DFT results

[rev-vdW-DF2] atomic F on the Ni/Si-terminated NiSi(010) surface, axes b < a < c, 1.7 F atoms/nm², most stable site: lowest of the three F normal-mode frequencies in a rigid host = 112 cm⁻¹, wavenumber ν̃ of the second highest of three localised fluorine vibrations in a static lattice = 141 cm⁻¹, highest of the three vibrational frequencies of F (host atoms fixed) = 599 cm⁻¹
[rev-vdW-DF2] the transition state for diffusion of F into the Si-terminated NiSi2(111) surface, the most weakly bound atom of an adsorbed layer of 5.9 F atoms/nm² (3 per cell), with the others left on the surface, between its most stable site on the surface and that up to 2.58 Å deep (remark: a whole plane shifted sideways, so it may depend on the slab's size; the saddle leads to a state with another adatom moved): lower of the two F vibrational frequencies perpendicular to the path (host atoms fixed) = 274 cm⁻¹, upper transverse-mode frequency of fluorine in the rigid-lattice approximation = 426 cm⁻¹
[rev-vdW-DF2] subsurface interstitial F under the Al/Ir-terminated IrAl(110) surface, the most weakly bound atom of an adsorbed layer of 5.9 F atoms/nm² (3 per cell), with the others left on the surface, most stable site up to 2.15 Å deep (remark: a whole plane shifted sideways, so it may depend on the slab's size): lowest of the three F normal-mode frequencies in a rigid host = 317 cm⁻¹, wavenumber ν̃ of the second highest of three localised fluorine vibrations in a static lattice = 350 cm⁻¹, highest of the three vibrational frequencies of F (host atoms fixed) = 392 cm⁻¹
[rev-vdW-DF2] F adsorbed on Si/Ti-terminated TiSi(210), axes b < c < a, 1.0 F atoms/nm², most stable site: lowest of the three F normal-mode frequencies in a rigid host = 99 cm⁻¹, wavenumber ν̃ of the second highest of three localised fluorine vibrations in a static lattice = 121 cm⁻¹, highest of the three vibrational frequencies of F (host atoms fixed) = 556 cm⁻¹